Calculations on Zr(NEtMe)4 adsorbed on bare Mo(110) (coverage 0.65 per nm², intact) with r²SCAN+rVV10 yield a shortest N-Mo bond length between adsorbate and surface of 2.29 Å, a largest change in zirconium-nitrogen bond length on adsorption of 0.161 Å, a largest change in carbon-nitrogen bond length on adsorption of 0.025 Å and a largest change in carbon-hydrogen bond length on adsorption of 0.025 Å.